DFT (r2SCAN) run on Pt6Pd3Ti [P21/m] finished: minimum Ti–Pt interatomic distance = 2.62 Å, closest Pt–Pt contact distance = 2.71 Å, closest Pd–Pd contact distance = 2.75 Å, minimum Pd–Pt interatomic distance = 2.76 Å
DFT (r2SCAN) run on Y3Ge3Si2 [P-62m] finished: minimum Ge–Si interatomic distance = 2.47 Å, minimum Y–Si interatomic distance = 3.02 Å
DFT (r2SCAN) run on ScMn2Tl3Se6 [C2/m] finished: minimum Mn–Se interatomic distance = 2.63 Å, minimum Sc–Se interatomic distance = 2.71 Å, minimum Tl–Se interatomic distance = 3.19 Å
DFT (r2SCAN) run on Fe3Cr [Cmmm] finished: closest Cr–Cr contact distance = 2.45 Å, closest Fe–Fe contact distance = 2.45 Å
DFT (r2SCAN) run on Sn4Zn4Ca3 [Immm] finished: closest Zn–Zn contact distance = 2.62 Å, minimum Zn–Sn interatomic distance = 2.68 Å, minimum Ca–Sn interatomic distance = 3.18 Å, minimum Ca–Zn interatomic distance = 3.31 Å
DFT (r2SCAN) run on TlLu2CuS4 [Cmcm] finished: minimum Cu–S interatomic distance = 2.31 Å, minimum Lu–S interatomic distance = 2.65 Å, minimum Tl–S interatomic distance = 3.09 Å
r²SCAN+U run on RhCuLi2O4 [P2/m] finished: minimum Cu–O interatomic distance = 1.94 Å, minimum Rh–O interatomic distance = 2.01 Å, minimum Li–O interatomic distance = 2.02 Å
r²SCAN+rVV10 run on CdHgPCl2 [C2/m] finished: closest P–P contact distance = 2.18 Å, minimum Hg–P interatomic distance = 2.41 Å, minimum Cd–Cl interatomic distance = 2.44 Å
DFT (r2SCAN) run on CuPdNi2Sc4 [R-3m] finished: minimum Sc–Cu interatomic distance = 2.75 Å, minimum Sc–Ni interatomic distance = 2.76 Å, minimum Sc–Pd interatomic distance = 2.79 Å
DFT (r2SCAN) run on Hf2Ni9As [P4/mmm] finished: minimum Ni–As interatomic distance = 2.50 Å, closest Ni–Ni contact distance = 2.50 Å, minimum Hf–Ni interatomic distance = 2.59 Å
DFT (r2SCAN) run on La3IrSi3 [C2/m] finished: closest Si–Si contact distance = 2.44 Å, minimum Ir–Si interatomic distance = 2.46 Å, minimum La–Ir interatomic distance = 3.09 Å, minimum La–Si interatomic distance = 3.11 Å
r²SCAN+rVV10 run on NbAgCl6 [C2/m] finished: minimum Nb–Cl interatomic distance = 2.36 Å, minimum Ag–Cl interatomic distance = 2.66 Å
DFT (r2SCAN) run on SnAg4Mg [Cmmm] finished: closest Ag–Ag contact distance = 2.87 Å, minimum Mg–Ag interatomic distance = 2.92 Å, minimum Ag–Sn interatomic distance = 2.94 Å
r²SCAN+rVV10 run on C6H5AgN2O2S [P212121] finished: minimum C–H interatomic distance = 1.08 Å, minimum C–O interatomic distance = 1.25 Å, minimum C–N interatomic distance = 1.33 Å, minimum C–S interatomic distance = 1.75 Å, minimum Ag–N interatomic distance = 2.26 Å
DFT (r2SCAN) run on Au2RhLa [C2/c] finished: closest Au–Au contact distance = 2.69 Å, minimum Rh–Au interatomic distance = 2.69 Å, minimum La–Rh interatomic distance = 2.93 Å
r²SCAN+U run on NiCa2IO6 [P21/c] finished: minimum I–O interatomic distance = 1.99 Å, minimum Ni–O interatomic distance = 2.06 Å, minimum Ca–O interatomic distance = 2.34 Å
DFT (r2SCAN) run on Pt3IrLa2Ge4 [P-4m2] finished: minimum Pt–Ge interatomic distance = 2.50 Å, minimum Ir–Ge interatomic distance = 2.54 Å, minimum La–Pt interatomic distance = 3.29 Å
r²SCAN+rVV10 run on CsLaZn2Br8 [R-3] finished: minimum Zn–Br interatomic distance = 2.32 Å, minimum La–Br interatomic distance = 2.95 Å, minimum Cs–Br interatomic distance = 3.87 Å
DFT (r2SCAN) run on AuNi3Hf2 [P4mm] finished: minimum Hf–Ni interatomic distance = 2.58 Å, closest Ni–Ni contact distance = 2.63 Å, minimum Ni–Au interatomic distance = 2.77 Å
DFT (r2SCAN) run on Nb6TiCs2O18 [P-3m1] finished: minimum Nb–O interatomic distance = 1.84 Å, minimum Ti–O interatomic distance = 1.95 Å, minimum Cs–O interatomic distance = 3.30 Å
r²SCAN+rVV10 run on Ca4P2Se [Fd-3m] finished: minimum Ca–P interatomic distance = 2.84 Å, minimum Ca–Se interatomic distance = 2.90 Å
r²SCAN+rVV10 run on Al5AgTe8 [F-43m] finished: minimum Ag–Te interatomic distance = 2.69 Å, minimum Al–Te interatomic distance = 2.69 Å
DFT (r2SCAN) run on PrCr4Al8 [I4/mmm] finished: closest Cr–Cr contact distance = 2.61 Å, minimum Cr–Al interatomic distance = 2.63 Å, closest Al–Al contact distance = 2.72 Å, minimum Pr–Al interatomic distance = 3.20 Å
r²SCAN+rVV10 run on Rh4Ba3Sb4 [Immm] finished: minimum Rh–Sb interatomic distance = 2.60 Å, minimum Ba–Sb interatomic distance = 3.42 Å
DFT (r2SCAN) run on IrRhFe6 [P4/mmm] finished: closest Fe–Fe contact distance = 2.54 Å, minimum Fe–Rh interatomic distance = 2.54 Å, minimum Fe–Ir interatomic distance = 2.55 Å
r²SCAN+rVV10 run on Ag4SeS [I41md] finished: minimum Ag–S interatomic distance = 2.44 Å, minimum Ag–Se interatomic distance = 2.44 Å
DFT (r2SCAN) run on RbSn(SO4)2 [P-3] finished: minimum S–O interatomic distance = 1.45 Å, minimum Sn–O interatomic distance = 2.23 Å, minimum Rb–O interatomic distance = 3.03 Å
DFT (r2SCAN) run on SnP2O7 [Pa-3] finished: minimum P–O interatomic distance = 1.50 Å, minimum Sn–O interatomic distance = 2.01 Å
DFT (r2SCAN) run on Pt5PdAs [P4/mmm] finished: minimum Pt–As interatomic distance = 2.52 Å, minimum Pd–Pt interatomic distance = 2.77 Å
r²SCAN+rVV10 run on Sr2H2IBr [P4mm] finished: minimum Sr–H interatomic distance = 2.47 Å, minimum Sr–Br interatomic distance = 3.19 Å, minimum Sr–I interatomic distance = 3.39 Å
r²SCAN+rVV10 run on CdGaAlTeS3 [P1] finished: minimum Al–S interatomic distance = 2.26 Å, minimum Ga–S interatomic distance = 2.29 Å, minimum Cd–S interatomic distance = 2.55 Å, minimum Ga–Te interatomic distance = 2.59 Å
DFT (r2SCAN) run on GaIrMg [I4mm] finished: minimum Ir–Ga interatomic distance = 2.58 Å, minimum Mg–Ir interatomic distance = 2.74 Å